{"formula": "clean (110) surface of tungsten", "case": "one impact of a neutral 25 eV Xe atom, normally incident, aimed 0.87 Å from a top-layer W atom and 0.84 Å from one 2.1 Å deep, substrate temperature 0 K, depths relative to the highest substrate atom, negative above it", "xc": "r²SCAN molecular dynamics", "remark": "one trajectory, not a mean", "ΔE_pot at 273.8 fs [eV]": 5.22, "ΔE_pot at 399.8 fs [eV]": 6.08}
{"formula": "gaseous SnMe3(CH2Ph)", "case": "name: (benzyl)trimethyltin", "xc": "G0W0@ωB97X-D3(BJ)//ωB97X-D3(BJ)", "remark": "not checked against measurements", "negative of the energy of occupied level 14 relative to vacuum, counted from the highest, degenerate levels grouped [eV]": 15.3, "negative of the energy of occupied level 15 relative to vacuum, counted from the highest, degenerate levels grouped [eV]": 16.8, "negative of the energy of occupied level 16 relative to vacuum, counted from the highest, degenerate levels grouped [eV]": 18.8, "negative of the energy of occupied level 17 relative to vacuum, counted from the highest, degenerate levels grouped [eV]": 19.5, "negative of the energy of occupied level 18 relative to vacuum, counted from the highest, degenerate levels grouped [eV]": 21.4, "negative of the energy of occupied level 19 relative to vacuum, counted from the highest, degenerate levels grouped [eV]": 21.8}
{"formula": "gas-phase dissociative electron attachment e⁻ + Mg(EtCp)(NH2) → Mg(EtCp)⁻ + NH2", "xc": "CCSD(T)//ωB97X-D3(BJ)", "remark": "not checked against measurements", "minimum energy thermochemically required for the reaction at 0 K [eV]": 2.51}
{"formula": "Si–Sb bond breaking in the Sb-doped Si model cluster SiH2(OH)–SbH2 by NH2O⁻ in water", "case": "3 additional explicit water molecules, 1 M etchant, associative mechanism", "xc": "DLPNO-CCSD(T)/CBS//B3LYP-D4 plus ωB97M-V/SMD solvation", "remark": "this method missed its lab check", "Gibbs free energy barrier at 25 °C (largest rise from the reactants or any preceding minimum) [kJ mol⁻¹]": 40.6, "log10 of the per-bond transition state theory rate in s⁻¹ at 25 °C in 1 M etchant": 5.7}
{"formula": "aqueous conversion of [Cd(C3H4N2)2(H2O)4]²⁺ (octahedral, singlet, ligand bound by 2 ring N, protonated at ring N ×2) to [Cd(C3H4N2)2(H2O)5]²⁺ (pentagonal bipyramidal, singlet, ligand bound by 2 ring N, protonated at ring N ×2)", "case": "balanced by liquid water; ligand, in any protonation state: imidazole", "xc": "ωB97M-V/SMD//B3LYP-D4 with 12 explicit outer waters and a learned potential's vibrations", "remark": "not checked against measurements; unsure by about 10 kJ/mol", "standard Gibbs energy change (ΔG°, 25 °C) [kJ mol⁻¹]": 14.0}
{"formula": "α-cristobalite SiO2(101) with a single-silanol density of 4.9 nm⁻²", "case": "band of the Si-O stretch of OH bonded to Si (mixed with the bend of OH bonded to Si; motion of the slab's own bonds; one mode per cell) at the reacting site before the step O-Hf(OMe)3* → O-HfH(OMe)2* + H2C=O (earlier: Hf(OMe)4 monomer binds at O-H and loses OMe as MeOH), 1.6 nm² surface cell", "xc": "rev-vdW-DF2", "remark": "such values missed their lab check in r2SCAN+rVV10", "harmonic frequency ω [cm-1]": 975}
{"formula": "amorphous indium gallium zinc oxide with an atomic ratio of In:Ga:Zn = 1:3:2", "case": "Zn atom (bonded to 4 O; 3.15 Å from the defect) at an O vacancy (charge +2; the missing O was bonded to 1 In and 2 Ga; nearest metals In at 2.2 Å, Ga at 2.4 Å, Ga at 2.8 Å, Ga at 2.9 Å and Zn at 3.0 Å)", "xc": "LAK on r²SCAN geometries", "remark": "such values missed their lab check; a learned potential made the glass", "electric quadrupole interaction constant C_Q(⁶⁷Zn) [MHz]": 14.6}
{"formula": "wurtzite AlN", "sg": "#186", "case": "Li–Mg defect pair (Li_Al–Mg_Al), Q = 0, S = 3/2, point group ~Cs", "xc": "DD-PBE0 on HSE06 geometries", "combined contribution of all aluminum atoms to the net spin magnetisation [electrons]": 0.01, "combined contribution of all lithium atoms to the net spin magnetisation [electrons]": 0.11, "combined contribution of all magnesium atoms to the net spin magnetisation [electrons]": 0.01, "combined contribution of all nitrogen atoms to the net spin magnetisation [electrons]": 2.87}